{"compound": "O at the asymmetric 61.9° grain boundary (1 -5 5)/(-7 -1 1) (Σ17) in bcc Mo", "system": "energetically lowest configuration sampled, 5.64 solute atoms per square nanometre", "method": "r2SCAN + Landauer transport", "remark": "this method missed its lab check on pure metals' clean boundaries; a lower structure may exist", "increase in resistance-area product over the clean boundary [fΩ m²]": 0.425, "area-specific resistance [fΩ m²]": 1.38, "average reflection probability R for electrons incident from the (1 -5 5) grain [%]": 61.3, "average reflection probability R for electrons incident from the (-7 -1 1) grain [%]": 63.4, "G/A (Landauer) [×10¹⁵ S/m²]": 0.4528}
{"compound": "gas-phase reaction MgClI → MgCl + I", "method": "PBE0-D3(BJ)", "reactant Mg-I distance to the leaving group [Å]": 2.524, "total Wiberg-Mayer bond order to the dissociating ligand": 0.52, "relaxed bond stiffness (inverse compliance) of the bond being cleaved [N/m]": 145, "q_Bader(LG), reactant (LG = leaving group) [e]": -0.80, "electronic dissociation energy to unrelaxed fragments [kJ/mol]": 353}
{"compound": "β-Si3N4(0001) surface terminated with 6.0 NH2 and 6.0 NH per nm²", "system": "band of the C-H stretch of CH3 bonded to N (mixed with the symmetric C-H stretch of CH3 bonded to N; the 3rd highest in wavenumber of 3 such; 2 modes per cell) at the reacting site after the step N-H* + HfCp(NMe2)3 → N-Hf(C5H5)(NMe2)2* + HNMe2, 1.5 nm² supercell", "method": "r2SCAN+rVV10", "remark": "such values missed their lab check in r2SCAN+rVV10; the product may have lower forms", "ω_harm (intensity-weighted mean) [cm-1]": 2919, "anharmonic frequency (Morse estimate) [cm-1]": 2790, "harmonic wavenumber after deuteration (H → D) [cm-1]": 2101}
{"compound": "In-Ga-Zn oxide (amorphous, 3:1:2 metal atomic ratio)", "system": "In atom (bonded to 5 O; to 6 O without the defect; 2.63 Å from the defect) at an O vacancy (charge 0; the missing O was bonded to 1 In, 1 Ga and 2 Zn; nearest metals Ga at 1.7 Å, Zn at 1.8 Å, Zn at 1.9 Å, In at 2.6 Å and Ga at 3.3 Å)", "method": "HSE06 on r2SCAN geometries", "remark": "such values missed their lab check, which had only other elements; a learned potential made the glass", "¹¹⁵In quadrupole coupling C_Q (eQV_zz/h) [MHz]": 226}
{"compound": "fcc Ir bicrystal boundary of asymmetric tilt type, 19.1° about [111], plane pair (-1 5 -4)/(-1 2 -1)", "method": "r2SCAN + Landauer transport", "remark": "this method missed its lab check", "area-specific resistance [fΩ m²]": 0.605, "average reflection probability R for electrons incident from the (-1 5 -4) grain [%]": 54.9, "average reflection probability R for electrons incident from the (-1 2 -1) grain [%]": 54.6, "G/A (Landauer) [×10¹⁵ S/m²]": 0.9044}
{"compound": "amorphous HfO2 with 6.7 OH per nm²", "system": "reaction Hf(NEtMe)4 → HfC12H32N4(H)* (in which the surface's O-H bond parts, with what it took from the surface in brackets; Hf(NEtMe)4 = tetrakis(ethylmethylamido)hafnium) at a full inhibitor layer of acetylacetone (enol) (bound by Hacac + OH* → C5H7O2* + H2O; 3.3 per nm²), 1.19 nm² cell, gas at 10 Pa", "method": "transition-state theory on r2SCAN+rVV10", "remark": "not checked against measurements; crowded by its periodic images; one patch of a glass that a learned potential made; with estimated vibrations", "log10(ν / s⁻¹) of the reaction out of the adsorbed state at 250 °C": 9.4, "base-10 logarithm of the unimolecular rate constant from the adsorbed state in s⁻¹ at 250 °C": -3.0}
{"compound": "pristine NiSi(010) in the Pnma setting with b as the smallest lattice parameter", "system": "Cl atom (bonded to Si; one of 5 alike) of intact adsorbed Si2Cl6, at a coverage of 0.89/nm²", "method": "RPBE ΔSCF on r2SCAN+rVV10 geometries", "remark": "its lab check passed, but had no case like this; the thin slab distorts; the surface is metastable, as it has a lower form; at best metastable, as a reacted form is lower; a charge-transfer final state, so the main line may lie higher", "binding energy Eb of the chlorine 2p3/2 level with respect to the Fermi energy after calibration to one experimental line [eV]": 200.62}
{"compound": "*CH2NH → *CH2N + *H on the Co/Si-terminated CoSi(100) facet", "method": "harmonic transition-state theory on rev-vdW-DF2", "remark": "this method missed its lab check on barriers", "log10 of the forward rate constant in s⁻¹ at 200 °C": 0.5, "log10 of the forward rate constant in s⁻¹ at 300 °C": 2.8, "log10 of the forward rate constant in s⁻¹ at 400 °C": 4.4, "log10(k_rev/s⁻¹) at 300 °C, per site at unit coverages": 6.3, "log10 of the reaction probability per incident gas molecule at 300 °C": 0.0}